DFT results

| crystal | symmetry | system | functional | remark | result |
|---|---|---|---|---|---|
| 3C-SiC | F4̄3m | substitutional Br on the C site (Br_{C}), q = +3, n_def = 1 × 10²⁰ cm⁻³, no scattering by free carriers | r2SCAN + T-matrix and Boltzmann transport | this method missed its lab check on dopants that give free carriers | mean phonon-defect scattering rate from the mass change alone (2 THz) 0.45 ns⁻¹; mean phonon-defect scattering rate from the mass change alone (3 THz) 3.1 ns⁻¹; mean phonon-defect scattering rate from the mass change alone (4 THz) 16 ns⁻¹; mean phonon-defect scattering rate from the mass change alone (6 THz) 260 ns⁻¹; mean phonon-defect scattering rate from the mass change alone (8 THz) 110 ns⁻¹; mean phonon-defect scattering rate from the mass change alone (12 THz) 63 ns⁻¹ |
| beta-Ga2O3 | C2/m | Li on Ga's site, tetrahedral Ga site, charge -2, no free-carrier scattering, 1e20 defects/cm³ | HSE06 (partly with r2SCAN force constants) + T-matrix and Boltzmann transport | the same calculation in r2SCAN missed its lab check on dopants that give free carriers; the change in the bonds probably reaches beyond the atoms calculated; the longest shear waves are probably too slow | mean phonon-defect scattering rate from the mass change alone (1 THz) 0.059 ns⁻¹ |
| rhombohedral ZnInGaO₄ (zinc indium gallium oxide) | R3m | substitutional Fe on the Zn site (Fe_{Zn}), modeled as ordered, net defect charge +1 e, 2S = 5, defects at 1 × 10²⁶ m⁻³, scattering by free carriers omitted | r2SCAN + T-matrix and Boltzmann transport | this method missed its lab check on dopants that give free carriers; leaves out scattering by the defect's spin or reorientation; the real, disordered material conducts heat much less well | mean phonon-defect scattering rate from the mass change alone (0.5 THz) 0.00011 ns⁻¹; mean phonon-defect scattering rate from the mass change alone (1 THz) 0.0019 ns⁻¹; mean phonon-defect scattering rate from the mass change alone (1.5 THz) 0.010 ns⁻¹; mean phonon-defect scattering rate from the mass change alone (2 THz) 0.044 ns⁻¹; mean phonon-defect scattering rate from the mass change alone (3 THz) 0.64 ns⁻¹; mean phonon-defect scattering rate from the mass change alone (4 THz) 2.2 ns⁻¹ |
| c-In₂O₃ | - | substitutional Ga on the In site (Ga_{In}), In site with S₆ symmetry, charge state +2, free-carrier scattering neglected, defect concentration 1 × 10²⁰ cm⁻³ | HSE06 (partly with r2SCAN force constants) + T-matrix and Boltzmann transport | the same calculation in r2SCAN missed its lab check on dopants that give free carriers; rough, as an atom is too loosely held to be harmonic | mean phonon-defect scattering rate from the mass change alone (0.5 THz) 0.0022 ns⁻¹; mean phonon-defect scattering rate from the mass change alone (1 THz) 0.035 ns⁻¹; mean phonon-defect scattering rate from the mass change alone (1.5 THz) 0.18 ns⁻¹; mean phonon-defect scattering rate from the mass change alone (2 THz) 0.62 ns⁻¹; mean phonon-defect scattering rate from the mass change alone (3 THz) 6.8 ns⁻¹; mean phonon-defect scattering rate from the mass change alone (4 THz) 17 ns⁻¹ |
| diamond (C) | - | substitutional B (B_{C}), charge 0, 1 unpaired e⁻, defect conc. 1E20/cm³ | PBEsol (partly with r2SCAN force constants) + T-matrix and Boltzmann transport | the same calculation in r2SCAN missed its lab check; leaves out scattering by the defect's spin or reorientation; the change in the bonds probably reaches beyond the atoms calculated; rough, as its electronic state depends on the k-points; the force constants are rough; sensitive to a small gap between the defect's levels | mean phonon-defect scattering rate from the mass change alone (4 THz) 0.00045 ns⁻¹; mean phonon-defect scattering rate from the mass change alone (6 THz) 0.0023 ns⁻¹; mean phonon-defect scattering rate from the mass change alone (8 THz) 0.0079 ns⁻¹; mean phonon-defect scattering rate from the mass change alone (12 THz) 0.048 ns⁻¹; mean phonon-defect scattering rate from the mass change alone (16 THz) 0.25 ns⁻¹; mean phonon-defect scattering rate from the mass change alone (24 THz) 0.94 ns⁻¹ |
| zinc-blende AlAs | F-43m | Sb on Al's site, neutral, 1e20 defects/cm³ | PBEsol (partly with r2SCAN force constants) + T-matrix and Boltzmann transport | the same calculation in r2SCAN missed its lab check; from a small supercell, whose images affect the defect strongly | mean phonon-defect scattering rate from the mass change alone (0.5 THz) 0.034 ns⁻¹; mean phonon-defect scattering rate from the mass change alone (1 THz) 0.81 ns⁻¹; mean phonon-defect scattering rate from the mass change alone (1.5 THz) 10 ns⁻¹; mean phonon-defect scattering rate from the mass change alone (2 THz) 85 ns⁻¹; mean phonon-defect scattering rate from the mass change alone (3 THz) 28 ns⁻¹; mean phonon-defect scattering rate from the mass change alone (4 THz) 24 ns⁻¹ |
| zinc-blende InP | F4̄3m | substitutional O on the P site (O_{P}), q = +1, n_def = 1 × 10²⁰ cm⁻³, no scattering by free carriers | r2SCAN + T-matrix and Boltzmann transport | this method missed its lab check on dopants that give free carriers; the change in the bonds probably reaches beyond the atoms calculated | mean phonon-defect scattering rate from the mass change alone (0.5 THz) 0.00085 ns⁻¹; mean phonon-defect scattering rate from the mass change alone (1 THz) 0.017 ns⁻¹; mean phonon-defect scattering rate from the mass change alone (1.5 THz) 0.14 ns⁻¹; mean phonon-defect scattering rate from the mass change alone (2 THz) 0.73 ns⁻¹; mean phonon-defect scattering rate from the mass change alone (3 THz) 0.56 ns⁻¹ |
| alpha-Al2O3 | R-3c | Au on Al's site, charge -2, Au relaxed off the site, no free-carrier scattering, 1e20 defects/cm³ | r2SCAN + T-matrix and Boltzmann transport | this method missed its lab check on dopants that give free carriers | mean phonon-defect scattering rate from the mass change alone (2 THz) 5.2 ns⁻¹; mean phonon-defect scattering rate from the mass change alone (3 THz) 96 ns⁻¹; mean phonon-defect scattering rate from the mass change alone (4 THz) 560 ns⁻¹; mean phonon-defect scattering rate from the mass change alone (6 THz) 82 ns⁻¹; mean phonon-defect scattering rate from the mass change alone (8 THz) 69 ns⁻¹; mean phonon-defect scattering rate from the mass change alone (12 THz) 43 ns⁻¹ |
| diamond cubic Si | - | substitutional B (B_{Si}), q = -1, n_def = 1 × 10²⁰ cm⁻³, no scattering by free carriers | HSE06 (partly with r2SCAN force constants) + T-matrix and Boltzmann transport | the same calculation in r2SCAN missed its lab check on dopants that give free carriers | mean phonon-defect scattering rate from the mass change alone (1 THz) 0.0095 ns⁻¹; mean phonon-defect scattering rate from the mass change alone (1.5 THz) 0.049 ns⁻¹; mean phonon-defect scattering rate from the mass change alone (2 THz) 0.16 ns⁻¹; mean phonon-defect scattering rate from the mass change alone (3 THz) 1.1 ns⁻¹; mean phonon-defect scattering rate from the mass change alone (4 THz) 6.2 ns⁻¹; mean phonon-defect scattering rate from the mass change alone (6 THz) 25 ns⁻¹ |
| zinc-blende GaAs | F4̄3m | substitutional B on the Ga site (B_{Ga}), neutral charge state, defect density 1×10²⁰ cm⁻³ | PBEsol (partly with r2SCAN force constants) + T-matrix and Boltzmann transport | the same calculation in r2SCAN missed its lab check | mean phonon-defect scattering rate from the mass change alone (0.5 THz) 0.0094 ns⁻¹; mean phonon-defect scattering rate from the mass change alone (1 THz) 0.17 ns⁻¹; mean phonon-defect scattering rate from the mass change alone (1.5 THz) 1.2 ns⁻¹; mean phonon-defect scattering rate from the mass change alone (2 THz) 6.5 ns⁻¹; mean phonon-defect scattering rate from the mass change alone (3 THz) 37 ns⁻¹; mean phonon-defect scattering rate from the mass change alone (4 THz) 8.5 ns⁻¹ |
| diamond-cubic Ge | Fd3̄m | substitutional Mg (Mg_{Ge}), q = -2, n_def = 1 × 10²⁰ cm⁻³, no scattering by free carriers | HSE06 (partly with r2SCAN force constants) + T-matrix and Boltzmann transport | the same calculation in r2SCAN missed its lab check on dopants that give free carriers | mean phonon-defect scattering rate from the mass change alone (0.5 THz) 0.0045 ns⁻¹; mean phonon-defect scattering rate from the mass change alone (1 THz) 0.075 ns⁻¹; mean phonon-defect scattering rate from the mass change alone (1.5 THz) 0.44 ns⁻¹; mean phonon-defect scattering rate from the mass change alone (2 THz) 2.7 ns⁻¹; mean phonon-defect scattering rate from the mass change alone (3 THz) 18 ns⁻¹; mean phonon-defect scattering rate from the mass change alone (4 THz) 27 ns⁻¹ |
| wurtzite GaN | P6₃mc | substitutional Er on the Ga site (Er_{Ga}), neutral charge state, defect density 1×10²⁰ cm⁻³ | r2SCAN + T-matrix and Boltzmann transport | this method missed its lab check | mean phonon-defect scattering rate from the mass change alone (1 THz) 0.099 ns⁻¹; mean phonon-defect scattering rate from the mass change alone (1.5 THz) 0.60 ns⁻¹; mean phonon-defect scattering rate from the mass change alone (2 THz) 2.6 ns⁻¹; mean phonon-defect scattering rate from the mass change alone (3 THz) 41 ns⁻¹; mean phonon-defect scattering rate from the mass change alone (4 THz) 87 ns⁻¹; mean phonon-defect scattering rate from the mass change alone (6 THz) 30 ns⁻¹ |
| wurtzite AlN | P6₃mc | substitutional As on the N site (As_{N}), charge state +1, 1 unpaired electron, free-carrier scattering neglected, defect concentration 1 × 10²⁰ cm⁻³ | PBEsol (partly with r2SCAN force constants) + T-matrix and Boltzmann transport | the same calculation in r2SCAN missed its lab check on dopants that give free carriers; leaves out scattering by the defect's spin or reorientation; from a small supercell, whose images affect the defect strongly; sensitive to a small gap between the defect's levels | mean phonon-defect scattering rate from the mass change alone (2 THz) 0.83 ns⁻¹; mean phonon-defect scattering rate from the mass change alone (3 THz) 5.8 ns⁻¹; mean phonon-defect scattering rate from the mass change alone (4 THz) 32 ns⁻¹; mean phonon-defect scattering rate from the mass change alone (6 THz) 160 ns⁻¹; mean phonon-defect scattering rate from the mass change alone (8 THz) 60 ns⁻¹; mean phonon-defect scattering rate from the mass change alone (12 THz) 96 ns⁻¹ |
| wurtzite ZnO | - | substitutional P on the Zn site (P_{Zn}), q = +3, n_def = 1 × 10²⁰ cm⁻³, no scattering by free carriers | r2SCAN + T-matrix and Boltzmann transport | this method missed its lab check on dopants that give free carriers; the longest shear waves are probably too slow | mean phonon-defect scattering rate from the mass change alone (0.5 THz) 0.0034 ns⁻¹; mean phonon-defect scattering rate from the mass change alone (1 THz) 0.048 ns⁻¹ |
| B1 MgO | - | substitutional Ge on the Mg site (Ge_{Mg}), neutral charge state, defect density 1×10²⁰ cm⁻³ | r2SCAN + T-matrix and Boltzmann transport | this method missed its lab check | mean phonon-defect scattering rate from the mass change alone (2 THz) 0.45 ns⁻¹; mean phonon-defect scattering rate from the mass change alone (3 THz) 3.5 ns⁻¹; mean phonon-defect scattering rate from the mass change alone (4 THz) 24 ns⁻¹; mean phonon-defect scattering rate from the mass change alone (6 THz) 170 ns⁻¹; mean phonon-defect scattering rate from the mass change alone (8 THz) 35 ns⁻¹; mean phonon-defect scattering rate from the mass change alone (12 THz) 19 ns⁻¹ |
| rutile SnO₂ | - | substitutional Al on the Sn site (Al_{Sn}), q = -1, n_def = 1 × 10²⁰ cm⁻³, no scattering by free carriers | PBEsol (partly with r2SCAN force constants) + T-matrix and Boltzmann transport | the same calculation in r2SCAN missed its lab check on dopants that give free carriers | mean phonon-defect scattering rate from the mass change alone (1.5 THz) 0.50 ns⁻¹; mean phonon-defect scattering rate from the mass change alone (2 THz) 1.7 ns⁻¹; mean phonon-defect scattering rate from the mass change alone (3 THz) 10 ns⁻¹; mean phonon-defect scattering rate from the mass change alone (4 THz) 35 ns⁻¹; mean phonon-defect scattering rate from the mass change alone (6 THz) 48 ns⁻¹; mean phonon-defect scattering rate from the mass change alone (8 THz) 63 ns⁻¹ |